Computed values

According to r²SCAN, tetragonal TiCdCu2S4 (I-42m, No. 121) has an energy of formation of -0.88 eV per atom.
According to GAM, Zr2CuP (Amm2) has an energy of formation of -0.62 eV per atom.
According to r²SCAN, orthorhombic SnCa2Sb2 (Immm, No. 71) has an energy of formation of -0.78 eV per atom.
At the r²SCAN level, LuAlSi (Cmcm) shows an energy of formation of -0.64 eV per atom.
At the rev-vdW-DF2 level, triclinic Hf3SeS4Te (P1, No. 1) shows an energy of formation of -1.57 eV per atom.
According to HSE06, tetragonal AlW2Ti3 (P4/mmm, No. 123) has an energy of formation of -0.13 eV per atom.
At the SevenNet-0 (machine-learned potential) level, tetragonal Pb2TaCGe2 (I-4m2, No. 119) shows an energy of formation of 0.89 eV per atom.
According to PBEsol+D3, orthorhombic Cd2Zn2SSe2Te (Amm2, No. 38) (remark: doubtful: it includes the strain energy of another functional's geometry) has an energy of formation of -0.48 eV per atom.
According to PET-OMat-S (machine-learned potential), orthorhombic Sn7InNi4 (Amm2, No. 38) has an energy of formation of -0.15 eV per atom.
According to PET-OMat-S (machine-learned potential), monoclinic Cu2Ge4SbAs5 (Cm, No. 8) has an energy of formation of 0.01 eV per atom.
According to r2SCAN-L, rhombohedral AlV3Nb2 (R-3m, No. 166) (remark: doubtful: it includes the strain energy of another functional's geometry) has an energy of formation of -0.15 eV per atom.
According to PET-OMat-S (machine-learned potential), monoclinic Rh10RuFe (C2/m, No. 12) (remark: not the ground state) has an energy of formation of -0.01 eV per atom.